## TaWMo4CuIr [Pmm2], +3% biaxial strain in the (010) plane
DFT (r2SCAN) results
maximum distance from Cu to its first-shell neighbors: 2.893 Å
ε_⊥ (normal to the (010) plane): -1.706 %